Calculated properties

Compound & Space group & Functional & Result \\
\hline
Ba$_3$Bi$_2$ & I-42d & r2SCAN+rVV10 & mean atomic volume 45.3 A^3/atom \\
Mg$_2$NbRh$_3$ & P4/mmm & r²SCAN & ħω_p (intraband, unscreened) 2.91 eV; ħω of the lowest plasmon 13.82 eV; solar absorptance at zero transmittance 42 %; luminous transmittance T$_{lum}$ for a 10 nm thin film 24 %; energy width ΔE of the hyperbolic window 0.00 eV; interband ε$_2$ averaged over 800–2500 nm 45 \\
La$_2$PdO$_4$ & Cmce & r2SCAN shifted to the HSE06 gap & RI at 589 nm (along a) 2.20; index of refraction along b at a wavelength of 589 nm 5.16; refractive index n$_c$ at 589 nm 5.22 \\
indium antimonate & P2$_1$/c & r²SCAN & Sb–O nearest-neighbor distance 1.95 angstrom; In–O nearest-neighbor distance 2.13 angstrom \\